{"formula": "NeMoI3", "sg": "P-6", "xc": "r2SCAN+rVV10", "E_f [eV atom⁻¹]": -0.27}
{"formula": "Mn2NiZnSb", "sg": "P-6m2", "xc": "DFT (r2SCAN)", "maximum on-site magnetic moment [μ_B]": 3.78, "net magnetization [T]": 1.14, "absolute spin polarisation at the Fermi level [%]": 20, "energy by which FM order is favored over the best competing order [meV per magnetic atom]": 14}